Simulation summary

Calculations on V_Ga near the HfO2/GaAs(110) interface (5.0 Å from interface 2 on the GaAs side, lower GaAs (110) abutting HfO2, 4×As coordination) with HISS (remark: one site in one model; the same calculation in HSE06 missed its lab check) yield a transition level above valence band of GaAs (-2/-3) of 0.95 eV.
Calculations on an As vacancy with added N near the interface of Al2O3 on Ga-terminated GaAs(001) (1.7 Å into the GaAs from interface 1, the upper cation-terminated (001) face of GaAs against Al2O3) with TASK (remark: one site in one model; the same calculation in HSE06 missed its lab check) yield a transition level above valence band of GaAs (0/-1) of 1.06 eV.